First-principles data

amorphous indium gallium zinc oxide with an atomic ratio of In:Ga:Zn = 1:2:1, O atom (bonded to 1 In, 1 Ga and 1 Zn; to 1 In, 1 Ga and 2 Zn without the defect; 3.40 Å from the defect) at an O vacancy holding one H (charge -1; as H on metal; the missing O was bonded to 1 In and 2 Ga; nearest metals In at 1.6 Å, Ga at 1.7 Å, Ga at 2.0 Å, Zn at 3.4 Å and In at 3.8 Å); DFT (r2SCAN) (remark: not checked against measurements; a learned potential made the glass; metals trap two of the electrons, and in HSE06 such forms are almost never as stable as charge +1; without the cell's charged background, about 0.2 eV higher per unit of positive charge; with the core hole its sign may differ); initial-state O 1s core-level binding energy shift relative to the O average in the defect-free film -0.47 eV; ΔE<sub>B</sub>(O 1s, initial state) with respect to the same site in the defect-free cell -0.22 eV
a-In-Ga-O (cation ratio In:Ga = 3:1), O atom (bonded to 2 In and 1 Ga; 3.28 Å from the defect) at an O vacancy (charge 0; the missing O was bonded to 4 In; nearest metals In at 1.8 Å, In at 2.2 Å, In at 2.3 Å, In at 2.4 Å and Ga at 3.6 Å); DFT (r2SCAN) (remark: not checked against measurements; a learned potential made the glass; with the core hole its sign may differ); initial-state O 1s core-level binding energy shift relative to the O average in the defect-free film 0.10 eV; ΔE<sub>B</sub>(O 1s, initial state) with respect to the same site in the defect-free cell -0.32 eV
low-density amorphous structure of InGaZnO<sub>4</sub> at 4.75 grams per cubic centimetre, O atom (bonded to 3 Ga; 2.63 Å from the defect) at an O vacancy holding one H (charge -1; as H on metal; the missing O was bonded to 2 In and 1 Ga; nearest metals Ga at 1.8 Å, In at 2.2 Å, Zn at 2.7 Å, Ga at 3.0 Å and In at 3.2 Å); DFT (r2SCAN) (remark: not checked against measurements; a learned potential made the glass; it may ionize in a larger cell; metals trap two of the electrons, and in HSE06 such forms are almost never as stable as charge +1; without the cell's charged background, about 0.2 eV higher per unit of positive charge; with the core hole its sign may differ); initial-state O 1s core-level binding energy shift relative to the O average in the defect-free film 0.66 eV; ΔE<sub>B</sub>(O 1s, initial state) with respect to the same site in the defect-free cell -0.10 eV
amorphous indium gallium zinc oxide with an atomic ratio of In:Ga:Zn = 2:1:2, O atom (bonded to 4 Zn; 3.86 Å from the defect) at interstitial H (charge -1; as a hydroxyl; nearest metals Zn at 2.4 Å, In at 2.5 Å, Zn at 2.7 Å, Zn at 2.7 Å and In at 2.9 Å); DFT (r2SCAN) (remark: not checked against measurements; a learned potential made the glass; metals trap two of the electrons, and in HSE06 such forms are almost never as stable as charge +1; includes a lasting rearrangement of the glass; without the cell's charged background, about 0.2 eV higher per unit of positive charge; with the core hole its sign may differ); initial-state O 1s core-level binding energy shift relative to the O average in the defect-free film -0.08 eV; ΔE<sub>B</sub>(O 1s, initial state) with respect to the same site in the defect-free cell 0.09 eV
amorphous indium gallium zinc oxide with an atomic ratio of In:Ga:Zn = 2:2:1, O atom (bonded to 2 In and 1 Ga; 3.24 Å from the defect) at interstitial H (charge -1; as H on metal; nearest metals Ga at 1.8 Å, Zn at 1.9 Å, In at 2.0 Å, Ga at 3.3 Å and Zn at 3.7 Å); DFT (r2SCAN) (remark: not checked against measurements; a learned potential made the glass; usually not the lowest form at this charge; without the cell's charged background, about 0.2 eV higher per unit of positive charge; with the core hole its sign may differ); initial-state O 1s core-level binding energy shift relative to the O average in the defect-free film -0.68 eV; ΔE<sub>B</sub>(O 1s, initial state) with respect to the same site in the defect-free cell -0.03 eV
amorphous In-Ga oxide (In:Ga = 2:1), O atom (bonded to 2 In and 2 Ga; 3.62 Å from the defect) at interstitial H (charge -1; as a hydroxyl; nearest metals In at 2.4 Å, In at 2.6 Å, In at 2.7 Å, In at 2.8 Å and Ga at 3.1 Å); DFT (r2SCAN) (remark: not checked against measurements; a learned potential made the glass; metals trap two of the electrons, and in HSE06 such forms are almost never as stable as charge +1; without the cell's charged background, about 0.2 eV higher per unit of positive charge; with the core hole its sign may differ); initial-state O 1s core-level binding energy shift relative to the O average in the defect-free film 0.50 eV; ΔE<sub>B</sub>(O 1s, initial state) with respect to the same site in the defect-free cell 0.13 eV
a-In-Ga-O (cation ratio In:Ga = 1:1), O atom (bonded to 1 In and 2 Ga; 2.60 Å from the defect) at interstitial H (charge -1; as a hydroxyl; nearest metals Ga at 2.4 Å, In at 2.6 Å, In at 2.7 Å, Ga at 2.8 Å and Ga at 2.9 Å); DFT (r2SCAN) (remark: not checked against measurements; a learned potential made the glass; the structure isn't a minimum in HSE06; metals trap two of the electrons, and in HSE06 such forms are almost never as stable as charge +1; includes a lasting rearrangement of the glass; without the cell's charged background, about 0.2 eV higher per unit of positive charge; with the core hole its sign may differ); initial-state O 1s core-level binding energy shift relative to the O average in the defect-free film 0.45 eV; ΔE<sub>B</sub>(O 1s, initial state) with respect to the same site in the defect-free cell 0.03 eV
amorphous Ga-Zn oxide (Ga:Zn = 1:1), O atom (bonded to 2 Ga and 1 Zn; 3.12 Å from the defect) at interstitial H (charge -1; as a hydroxyl; nearest metals Zn at 2.3 Å, Ga at 2.3 Å, Ga at 2.5 Å, Ga at 3.2 Å and Zn at 3.3 Å); DFT (r2SCAN) (remark: not checked against measurements; a learned potential made the glass; it may ionize in a larger cell; metals trap two of the electrons, and in HSE06 such forms are almost never as stable as charge +1; includes a lasting rearrangement of the glass; without the cell's charged background, about 0.2 eV higher per unit of positive charge; with the core hole its sign may differ); initial-state O 1s core-level binding energy shift relative to the O average in the defect-free film -0.15 eV; ΔE<sub>B</sub>(O 1s, initial state) with respect to the same site in the defect-free cell -0.10 eV
amorphous In-Zn oxide (In:Zn = 1:1), O atom (bonded to 2 In and 2 Zn; 3.37 Å from the defect) at interstitial H (charge -1; as H on metal; nearest metals In at 2.0 Å, In at 2.0 Å, Zn at 2.8 Å, In at 2.9 Å and In at 3.8 Å); DFT (r2SCAN) (remark: not checked against measurements; a learned potential made the glass; usually not the lowest form at this charge; without the cell's charged background, about 0.2 eV higher per unit of positive charge; with the core hole its sign may differ); initial-state O 1s core-level binding energy shift relative to the O average in the defect-free film 0.34 eV; ΔE<sub>B</sub>(O 1s, initial state) with respect to the same site in the defect-free cell 0.01 eV
a-In-Zn-O (cation ratio In:Zn = 1:3), O atom (bonded to 4 Zn; 3.14 Å from the defect) at interstitial H (charge -1; as H on metal; nearest metals Zn at 1.6 Å, Zn at 1.8 Å, In at 2.2 Å, Zn at 2.6 Å and Zn at 3.4 Å); DFT (r2SCAN) (remark: not checked against measurements; a learned potential made the glass; usually not the lowest form at this charge; includes a lasting rearrangement of the glass; without the cell's charged background, about 0.2 eV higher per unit of positive charge; with the core hole its sign may differ); initial-state O 1s core-level binding energy shift relative to the O average in the defect-free film 0.26 eV; ΔE<sub>B</sub>(O 1s, initial state) with respect to the same site in the defect-free cell 0.28 eV
amorphous In-Ga oxide (In:Ga = 1:2), O atom (bonded to 3 In and 1 Ga; 3.39 Å from the defect) at an O vacancy holding one H (charge +1; as H on metal; the missing O was bonded to 2 In and 1 Ga; nearest metals Ga at 1.9 Å, In at 2.2 Å, In at 2.4 Å, Ga at 3.0 Å and Ga at 3.4 Å); DFT (r2SCAN) (remark: not checked against measurements; a learned potential made the glass; without the cell's charged background, about 0.2 eV higher per unit of positive charge; with the core hole its sign may differ); initial-state O 1s core-level binding energy shift relative to the O average in the defect-free film 0.22 eV; ΔE<sub>B</sub>(O 1s, initial state) with respect to the same site in the defect-free cell -0.08 eV
a-Ga-Zn-O (cation ratio Ga:Zn = 5:1), O atom (bonded to 3 Ga; 3.94 Å from the defect) at an O vacancy (charge +2; the missing O was bonded to 4 Ga; nearest metals Ga at 1.9 Å, Ga at 2.1 Å, Ga at 2.2 Å, Ga at 2.4 Å and Ga at 3.6 Å); DFT (r2SCAN) (remark: not checked against measurements; a learned potential made the glass; without the cell's charged background, about 0.2 eV higher per unit of positive charge; with the core hole its sign may differ); initial-state O 1s core-level binding energy shift relative to the O average in the defect-free film 0.33 eV; ΔE<sub>B</sub>(O 1s, initial state) with respect to the same site in the defect-free cell 0.28 eV
a-In-Zn-O (cation ratio In:Zn = 2:1), O atom (bonded to 2 In and 2 Zn; 3.54 Å from the defect) at interstitial H (charge -1; as a hydroxyl; nearest metals In at 2.6 Å, Zn at 2.7 Å, In at 2.7 Å, In at 2.7 Å and Zn at 2.8 Å); DFT (r2SCAN) (remark: not checked against measurements; a learned potential made the glass; it may ionize in a larger cell; metals trap two of the electrons, and in HSE06 such forms are almost never as stable as charge +1; without the cell's charged background, about 0.2 eV higher per unit of positive charge; with the core hole its sign may differ); initial-state O 1s core-level binding energy shift relative to the O average in the defect-free film -0.09 eV; ΔE<sub>B</sub>(O 1s, initial state) with respect to the same site in the defect-free cell 0.06 eV
amorphous indium gallium zinc oxide with an atomic ratio of In:Ga:Zn = 3:1:2, O atom (bonded to 3 In and 1 Ga; 3.08 Å from the defect) at an O vacancy holding one H (charge -1; as H on metal; the missing O was bonded to 2 In, 1 Ga and 1 Zn; nearest metals Ga at 1.9 Å, Zn at 1.9 Å, In at 2.1 Å, In at 2.3 Å and In at 3.7 Å); DFT (r2SCAN) (remark: not checked against measurements; a learned potential made the glass; metals trap two of the electrons, and in HSE06 such forms are almost never as stable as charge +1; without the cell's charged background, about 0.2 eV higher per unit of positive charge; with the core hole its sign may differ); initial-state O 1s core-level binding energy shift relative to the O average in the defect-free film 0.56 eV; ΔE<sub>B</sub>(O 1s, initial state) with respect to the same site in the defect-free cell 0.07 eV
amorphous indium gallium zinc oxide with an atomic ratio of In:Ga:Zn = 10:1:1, O atom (bonded to 4 In; 3.67 Å from the defect) at interstitial H (charge +1; as a hydroxyl; nearest metals Ga at 2.4 Å, In at 2.6 Å, In at 2.9 Å, In at 3.1 Å and In at 3.3 Å); DFT (r2SCAN) (remark: not checked against measurements; a learned potential made the glass; includes a lasting rearrangement of the glass; without the cell's charged background, about 0.2 eV higher per unit of positive charge; with the core hole its sign may differ); initial-state O 1s core-level binding energy shift relative to the O average in the defect-free film -0.06 eV; ΔE<sub>B</sub>(O 1s, initial state) with respect to the same site in the defect-free cell -0.04 eV
amorphous indium gallium zinc oxide with an atomic ratio of In:Ga:Zn = 1:3:2, O atom (of a hydroxyl; neighbours Ga at 1.91 Å (which has 4 O), Ga at 1.95 Å (4 O); H at 0.993 Å; 0.99 Å from the defect) at interstitial H (charge +1; as a hydroxyl; nearest metals Ga at 2.4 Å, Ga at 2.5 Å, Ga at 2.5 Å, Ga at 2.7 Å and In at 3.2 Å); DFT (r2SCAN) (remark: not checked against measurements; a learned potential made the glass; without the cell's charged background, about 0.2 eV higher per unit of positive charge; with the core hole its sign may differ); initial-state O 1s core-level binding energy shift relative to the O average in the defect-free film 0.86 eV; ΔE<sub>B</sub>(O 1s, initial state) with respect to the same site in the defect-free cell 1.42 eV
amorphous indium gallium zinc oxide with an atomic ratio of In:Ga:Zn = 3:1:1, O atom (bonded to 1 In and 2 Zn; 3.60 Å from the defect) at interstitial H (charge -1; as a hydroxyl; nearest metals In at 2.7 Å, In at 2.8 Å, In at 2.9 Å, Ga at 2.9 Å and Zn at 3.1 Å); DFT (r2SCAN) (remark: not checked against measurements; a learned potential made the glass; it may ionize in a larger cell; metals trap two of the electrons, and in HSE06 such forms are almost never as stable as charge +1; includes a lasting rearrangement of the glass; without the cell's charged background, about 0.2 eV higher per unit of positive charge; with the core hole its sign may differ); initial-state O 1s core-level binding energy shift relative to the O average in the defect-free film -0.77 eV; ΔE<sub>B</sub>(O 1s, initial state) with respect to the same site in the defect-free cell -0.73 eV
amorphous indium gallium zinc oxide with an atomic ratio of In:Ga:Zn = 5:1:3, O atom (bonded to 2 In and 2 Zn; to 3 In and 1 Zn without the defect; 3.35 Å from the defect) at an O vacancy holding one H (charge +1; as H on metal; the missing O was bonded to 3 In and 1 Zn; nearest metals Zn at 1.6 Å, In at 2.1 Å, In at 2.6 Å, Zn at 3.0 Å and In at 3.0 Å); DFT (r2SCAN) (remark: not checked against measurements; a learned potential made the glass; without the cell's charged background, about 0.2 eV higher per unit of positive charge; with the core hole its sign may differ); initial-state O 1s core-level binding energy shift relative to the O average in the defect-free film -0.55 eV; ΔE<sub>B</sub>(O 1s, initial state) with respect to the same site in the defect-free cell -0.29 eV
a-Ga<sub>2</sub>O<sub>3</sub>, O atom (bonded to 3 Ga; 2.50 Å from the defect) (the lower in shift of 2 such) at interstitial H (charge -1; as H on metal; nearest metals Ga at 1.5 Å, Ga at 1.9 Å, Ga at 2.9 Å, Ga at 3.2 Å and Ga at 3.3 Å); DFT (r2SCAN) (remark: not checked against measurements; a learned potential made the glass; usually not the lowest form at this charge; without the cell's charged background, about 0.2 eV higher per unit of positive charge; with the core hole its sign may differ); initial-state O 1s core-level binding energy shift relative to the O average in the defect-free film 0.21 eV; ΔE<sub>B</sub>(O 1s, initial state) with respect to the same site in the defect-free cell -0.16 eV
amorphous indium gallium zinc oxide with an atomic ratio of In:Ga:Zn = 2:1:1, O atom (bonded to 1 Ga and 2 Zn; to 1 In, 2 Ga and 1 Zn without the defect; 3.10 Å from the defect) at interstitial H (charge +1; as a hydroxyl; nearest metals Zn at 2.4 Å, In at 2.6 Å, Zn at 2.6 Å, Ga at 2.7 Å and In at 2.8 Å); DFT (r2SCAN) (remark: not checked against measurements; a learned potential made the glass; includes a lasting rearrangement of the glass; without the cell's charged background, about 0.2 eV higher per unit of positive charge; with the core hole its sign may differ); initial-state O 1s core-level binding energy shift relative to the O average in the defect-free film 0.38 eV; ΔE<sub>B</sub>(O 1s, initial state) with respect to the same site in the defect-free cell 0.10 eV
amorphous In-Ga-Zn oxide (In:Ga:Zn = 1:4:1), O atom (bonded to 1 In, 1 Ga and 1 Zn; 3.08 Å from the defect) at interstitial H (charge +1; as a hydroxyl; nearest metals In at 2.5 Å, In at 2.7 Å, Ga at 3.0 Å, In at 3.2 Å and In at 3.3 Å); DFT (r2SCAN) (remark: not checked against measurements; a learned potential made the glass; without the cell's charged background, about 0.2 eV higher per unit of positive charge; with the core hole its sign may differ); initial-state O 1s core-level binding energy shift relative to the O average in the defect-free film -0.17 eV; ΔE<sub>B</sub>(O 1s, initial state) with respect to the same site in the defect-free cell 0.14 eV
amorphous In-Ga-Zn oxide (In:Ga:Zn = 2:1:3), O atom (bonded to 1 In, 2 Ga and 1 Zn; 2.74 Å from the defect) at an O vacancy (charge +2; the missing O was bonded to 2 In and 1 Zn; nearest metals Zn at 2.1 Å, In at 2.2 Å, In at 2.3 Å, In at 3.3 Å and Zn at 3.5 Å); DFT (r2SCAN) (remark: not checked against measurements; a learned potential made the glass; without the cell's charged background, about 0.2 eV higher per unit of positive charge; with the core hole its sign may differ); initial-state O 1s core-level binding energy shift relative to the O average in the defect-free film 0.75 eV; ΔE<sub>B</sub>(O 1s, initial state) with respect to the same site in the defect-free cell 0.30 eV
amorphous indium gallium zinc oxide with an atomic ratio of In:Ga:Zn = 2:3:1, O atom (bonded to 3 Ga; 2.69 Å from the defect) at an O vacancy holding one H (charge -1; as H on metal; the missing O was bonded to 1 In and 2 Ga; nearest metals Ga at 2.0 Å, In at 2.1 Å, Ga at 2.2 Å, Ga at 2.6 Å and Ga at 3.4 Å); DFT (r2SCAN) (remark: not checked against measurements; a learned potential made the glass; it may ionize in a larger cell; metals trap two of the electrons, and in HSE06 such forms are almost never as stable as charge +1; without the cell's charged background, about 0.2 eV higher per unit of positive charge; with the core hole its sign may differ); initial-state O 1s core-level binding energy shift relative to the O average in the defect-free film -0.43 eV; ΔE<sub>B</sub>(O 1s, initial state) with respect to the same site in the defect-free cell 0.30 eV
Hf<sub>0.5</sub>Zr<sub>0.5</sub>O<sub>2</sub>/SiO<sub>2</sub> gate stack on Si(001), model's only O atom bonded to two Si and one Zr in the amorphous SiO2 on the channel's lower face in a stack; PBEsol on HSE06 geometries (remark: atoms' shifts narrowly missed their lab check; one small model of the interface; includes this model's interface dipole); initial-state O 1s binding-energy shift (relative to the mean line inside the amorphous SiO2 on the channel's upper face) 0.89 eV